{"compound": "Cs2LuAgI6", "space_group": "#225", "system": "[110]–[001] shear strain: +2.25%", "method": "DFT-PBEsol", "energy difference ΔE with respect to the unstrained lattice [meV per atom]": 0.513, "τ_shear [GPa]": 0.177}
{"compound": "TiGeO4", "space_group": "#65", "system": "(100) biaxial strain, ε∥ = +2%, ε⊥ = 0", "method": "PBE+U", "energy difference ΔE with respect to the unstrained lattice [meV per atom]": 13.63, "half-trace of the in-plane stress tensor (compression negative) [GPa]": 9.854}
{"compound": "Sc2BiAlO6", "space_group": "#146", "system": "[11-20]–[0001] shear strain: +2.25%", "method": "PET-OMat-S+D3(BJ) (machine-learned potential)", "energy difference ΔE with respect to the unstrained lattice [meV per atom]": 1.398, "τ_shear [GPa]": 1.643}
{"compound": "w-boron nitride", "space_group": "#186", "system": "[11-20] axis strained by -3%, remaining dimensions unchanged", "method": "PET-OMAD-S (machine-learned potential)", "energy difference ΔE with respect to the unstrained lattice [meV per atom]": 15.30, "longitudinal stress in uniaxial tension (+) or compression (−) [GPa]": -28.59}